DFT results

Within DFT (r2SCAN), CaPdTeO6 (P-31c) (at 300 K) is found to have a median velocity of phonons carrying heat along the best-conducting direction of 2.6 km s⁻¹ and a κ-weighted median phonon lifetime for transport along the most conductive direction of 13 ps.
AlAuSe2 (#84) (T/K = 600) was studied in r²SCAN+rVV10, where its median velocity of phonons carrying heat along the best-conducting direction equals 2.1 km s⁻¹ and its κ-weighted median phonon lifetime for transport along the most conductive direction equals 4.7 ps.